Simulation summary

## a-InGaZnO4, O atom (bonded to 2 Ga and 2 Zn; 2.73 Å from the defect) at interstitial H (charge +1; as a hydroxyl; nearest metals Zn at 2.3 Å, In at 2.5 Å, Zn at 2.6 Å, Ga at 2.6 Å and Zn at 2.8 Å)
DFT (r2SCAN) results
remark: such values missed their lab check; a learned potential made the glass
NQCC C_Q for ¹⁷O: -4.30 MHz
ηQ: 0.53